Computed values

Compound  Symmetry  Case  Method  Remark  Mean distance from Mg to 3 N neighbours (for the defect's Mg) [Å]
β-Si3N4  P63/m  Mg on Si's site next to Si on N's site, charge -2, C1 but nearly Cs symmetry  RPBE at r2SCAN's lattice  further local modes may be missing  1.915